crystal  symmetry  system  theory  remark  result
SrAl4O7 (strontium dialuminate)  C2/c, monoclinic  copper-on-aluminum substitution (Cu(Al)) (site 2 of 2), 1 in 16  DFT (r2SCAN)  -  energy of substitution 8.12 eV
Ba2MgAsSb  -  (100) thin film, about 10 Å thick (on the ordered crystal's own axes)  PBEsol+D3(BJ)  -  ionization potential (IP) 3.10 eV
Ni8Si  I4/mmm, tetragonal  -  PBEsol+DMFT  -  largest paramagnetic-state d-shell local moment at long times 0.202 μ_B; maximum instantaneous local moment of a d shell 1.026 μ_B
SrPt2In2  P21/m  -  hybrid DFT (HSE06)  -  formation energy per atom -0.81 eV per atom
CrIr3  Pm-3m, cubic  titanium-on-chromium substitution (Ti(Cr)), 1 in 8  DFT (r2SCAN)  -  energy of substitution -1.81 eV
SrZnSb2  P4/nmm, tetragonal  calcium-on-strontium substitution (Ca(Sr)), 1 in 8  optB88-vdW  doubtful: it includes the strain energy of another functional's geometry  energy of substitution 0.31 eV
TaIrNiZn  I-4m2, tetragonal  (100)-oriented surface, 7.8 Å film  hybrid DFT (HSE06)  -  density of states within about 0.2 eV of the Fermi energy 0.440 states/eV per atom
InGa2P3  C2  (100) surface, 17.7 Å film  r2SCAN+D3(BJ)-ATM+SOC  -  electron affinity (EA) 3.93 eV